Simulation summary

Compound; System; Functional; Remark; Result
As substituting for Si at the coincidence interface of B20 CoSi(001) with Ta-terminated WC-type TaN(0001); 1 solute per 1.54 nm², 8:21 surface unit cell match, twist angle 0°, TaN strain -0.5% and -1.5%; PBEsol; "the same calculation in r2SCAN missed its lab check; an idealized interface, with no sites tried inside the TaN; the interface was relaxed in a higher electronic state; the conductor would break within itself first"; Rice-Wang change in cleavage work per impurity atom (negative when embrittling), impurity left on the CoSi side of the cleaved interface -0.96 eV
Mn-doped Rh Σ5 (210)[001] symmetric tilt grain boundary (fcc); A = 0.81 nm² per solute; r²SCAN; "only its sign was checked against measurements; the host has moments that may be an artifact"; "ΔW_sep per solute atom (Rice-Wang), solute at the most stable site of either fracture surface, negative for embrittlement -0.50 eV; change in work of separation per unit area (solute at its most stable site on either fracture surface) -0.10 J/m^2"
hydrogen at the Σ5 (210)[001] symmetric tilt grain boundary in bcc molybdenum; A = 0.89 nm² per solute; RPBE; only its sign in r2SCAN was checked against measurements; ΔW_sep per solute atom (Rice-Wang), solute at the most stable site of either fracture surface, negative for embrittlement -0.68 eV
S substituting for Mo at the coincidence interface of tetragonal MoSi2(110) with β-Si3N4(0001); 1 solute per 0.53 nm², 3:1 surface unit cell match, twist angle 29.9°, Si3N4 strain 3.1% and 2.8%; PBEsol; "the same calculation in r2SCAN missed its lab check; an idealized interface, with no sites tried inside the Si3N4; the fracture surfaces are metastable"; Rice-Wang change in cleavage work per impurity atom (negative when embrittling), impurity left on the MoSi2 side of the cleaved interface -1.49 eV
Al-site Cu at the [1-10] symmetric tilt Σ3 (111) grain boundary in CsCl-type RuAl; A = 0.62 nm² per solute; RPBE; "not checked against measurements; the fracture surfaces are metastable"; ΔW_sep per solute atom (Rice-Wang), solute at the most stable site of either fracture surface, negative for embrittlement -0.31 eV
Cl at the coincidence interface of Ir(111) with Ti(0001); one solute atom per 1.02 nm², matched at 16:13 surface cells, rotated by 13.9°, Ti strained by 2.7% and 2.7%; RPBE; "the same calculation in r2SCAN missed its lab check; an idealized interface, with no sites tried inside the Ti; the interface's composition is only metastable; a lower structure may exist; a lower, rearranged form isn't counted; the conductor would break within itself first"; Rice-Wang change in cleavage work per impurity atom (negative when embrittling), impurity left on the Ir side of the cleaved interface -4.01 eV
P substituting for Co at the Σ11 (113)[1-10] symmetric tilt grain boundary in fluorite CoSi2; one solute atom per 0.94 nm²; r²SCAN; "not checked against measurements; the host has moments that may be an artifact; the fracture surfaces are metastable"; "change in Griffith work of interfacial separation per solute atom (Rice-Wang, negative if embrittling), solute kept at the site where cleavage finds it -0.65 eV; ΔW_sep (solute at its as-cleaved surface site) -0.11 J/m^2; FS segregation energy of the solute from a substitutional site in bulk CoSi2, solute remaining at the site exposed by cleavage (negative = bound) -0.95 eV"
interstitial O at the coincidence interface of tetragonal MoSi2(110) with N-terminated TiN(111); one solute atom per 0.71 nm², matched at 4:9 surface cells, rotated by 0.1°, TiN strained by 0.9% and 0.6%; r²SCAN; "this method missed its lab check; an idealized interface, with no sites tried inside the TiN; the fracture surfaces are metastable"; "Rice-Wang change in cleavage work per impurity atom (negative when embrittling), impurity left on the MoSi2 side of the cleaved interface -0.73 eV; W_sep(segregated) − W_sep(clean) per unit area, solute on the MoSi2 fracture surface -0.17 J/m^2"
H at the coincidence interface of Ru(0001) with Ti(0001); one solute atom per 1.01 nm², matched at 16:13 surface cells, rotated by 13.9°, Ti strained by 2.2% and 2.2%; PBEsol; "the same calculation in r2SCAN missed its lab check; an idealized interface, with no sites tried inside the Ti; the conductor would break within itself first"; Rice-Wang change in cleavage work per impurity atom (negative when embrittling), impurity left on the Ti side of the cleaved interface -0.37 eV
interfacial Ta in the Cu(111)/Ti-TiN(111) coincidence interface (Ti-terminated TiN); 1 solute per 0.66 nm², 4:3 surface unit cell match, twist angle 30°, TiN strain -2.4% and -2.4%; r²SCAN; "this method missed its lab check; an idealized interface, with no sites tried inside the TiN; the conductor would break within itself first"; "Rice-Wang change in cleavage work per impurity atom (negative when embrittling), impurity left on the Cu side of the cleaved interface 0.50 eV; ΔW_sep (solute on the Cu fracture surface) 0.12 J/m^2"
Co replacing Al at the (101)[010] STGB in θ-CuAl2; A = 0.92 nm² per solute; PBEsol; "not checked against measurements; a lower structure of the clean boundary exists"; ΔW_sep per solute atom (Rice-Wang), solute at the most stable site of either fracture surface, negative for embrittlement 0.80 eV
grain-boundary C in fcc Cu (Σ7 twist, (111) plane); A = 1.16 nm² per solute; PBEsol; only its sign in r2SCAN was checked against measurements; ΔW_sep per solute atom (Rice-Wang), solute at the most stable site of either fracture surface, negative for embrittlement 0.28 eV
W at the Ru(0001)/N-terminated wurtzite AlN(000-1) coincidence interface; 1 solute per 0.76 nm², 4:3 surface unit cell match, twist angle 30°, AlN strain 0.5% and 0.5%; PBEsol; "the same calculation in r2SCAN missed its lab check; an idealized interface, with no sites tried inside the AlN"; Rice-Wang change in cleavage work per impurity atom (negative when embrittling), impurity left on the Ru side of the cleaved interface 0.25 eV
O interstitial at the coincidence-lattice interface between Si-terminated CoSi2(111) and Ru(0001); 0.86 nm² of interface per solute atom, supercell with 7:13 surface cells, rotation angle 5.2°, in-plane strains in Ru of 2% and 2%; r²SCAN; "this method missed its lab check; an idealized interface, with no sites tried inside the Ru; the conductor would break within itself first"; "Rice-Wang change in cleavage work per impurity atom (negative when embrittling), impurity left on the Ru side of the cleaved interface -1.46 eV; ΔW_sep (solute on the Ru fracture surface) -0.27 J/m^2"
Cl_Ti substitutional defect at the (131) twin boundary in C54-type TiSi2; one solute atom per 0.73 nm², Miller indices for the setting with short a, intermediate b and long c; RPBE; "not checked against measurements; a lower, rearranged form isn't counted"; change in Griffith work of interfacial separation per solute atom (Rice-Wang, negative if embrittling), solute kept at the site where cleavage finds it -4.11 eV
Ni at the (11-22)[1-100] symmetric tilt grain boundary in hcp Ru; one solute atom per 0.95 nm²; RPBE; only its sign in r2SCAN was checked against measurements; ΔW_sep per solute atom (Rice-Wang), solute at the most stable site of either fracture surface, negative for embrittlement -0.56 eV
Zn solute at the Ru(0001)∥bcc-Ta(110) CSL interface; 0.76 nm² of interface per solute atom, supercell with 6:5 surface cells, rotation angle 19.5°, in-plane strains in Ta of 0.2% and -1.8%; r²SCAN; "this method missed its lab check; an idealized interface, with no sites tried inside the Ta; the conductor would break within itself first"; "Rice-Wang change in cleavage work per impurity atom (negative when embrittling), impurity left on the Ru side of the cleaved interface -0.92 eV; ΔW_sep (solute on the Ru fracture surface) -0.19 J/m^2"
oxygen at the coincidence-lattice interface of rhodium (111) with the nitrogen-terminated (0001) face of WC-type TaN; 1 solute per 1.00 nm², 16:13 surface unit cell match, twist angle 13.9°, TaN strain 1.5% and 1.5%; RPBE; "the same calculation in r2SCAN missed its lab check; an idealized interface, with no sites tried inside the TaN; the fracture surfaces are metastable"; Rice-Wang change in cleavage work per impurity atom (negative when embrittling), impurity left on the TaN side of the cleaved interface -3.50 eV
Sc-doped Ir Σ5 (210)[001] symmetric tilt grain boundary (fcc); A = 0.83 nm² per solute; r²SCAN; "only its sign was checked against measurements; the fracture surfaces are metastable"; "ΔW_sep per solute atom (Rice-Wang), solute at the most stable site of either fracture surface, negative for embrittlement -0.65 eV; change in work of separation per unit area (solute at its most stable site on either fracture surface) -0.13 J/m^2"
C substituting for Si at the (211) twin boundary in C11b WSi2; A = 0.85 nm² per solute; PBEsol; not checked against measurements; ΔW_sep per solute atom (Rice-Wang), solute at the most stable site of either fracture surface, negative for embrittlement 0.35 eV
Cl-for-Sc substitution at the CSL interface of Al3Sc(111) and N-terminated TiN(111); 1 solute per 0.87 nm², 1:4 surface unit cell match, twist angle 0°, TiN strain -3.4% and -3.4%; PBEsol; "the same calculation in r2SCAN missed its lab check; an idealized interface, with no sites tried inside the TiN; the conductor would break within itself first"; Rice-Wang change in cleavage work per impurity atom (negative when embrittling), impurity left on the Al3Sc side of the cleaved interface -1.70 eV
Pb at the Σ7 (321)[-111] symmetric tilt grain boundary in fcc Al; one solute atom per 1.19 nm²; RPBE; only its sign in r2SCAN was checked against measurements; ΔW_sep per solute atom (Rice-Wang), solute at the most stable site of either fracture surface, negative for embrittlement -1.11 eV
Cl on the Ni site at the (110) twin boundary in MnP-type NiSi; A = 0.68 nm² per solute; RPBE; "not checked against measurements; the fracture surfaces are metastable"; change in Griffith work of interfacial separation per solute atom (Rice-Wang, negative if embrittling), solute kept at the site where cleavage finds it -4.53 eV
S at the coincidence interface of Rh(111) with N-terminated TiN(111); one solute atom per 1.00 nm², matched at 16:13 surface cells, rotated by 13.9°, TiN strained by -0.4% and -0.4%; r²SCAN; "this method missed its lab check; an idealized interface, with no sites tried inside the TiN; the host has moments that may be an artifact"; "Rice-Wang change in cleavage work per impurity atom (negative when embrittling), impurity left on the Rh side of the cleaved interface -2.23 eV; ΔW_sep (solute on the Rh fracture surface) -0.36 J/m^2"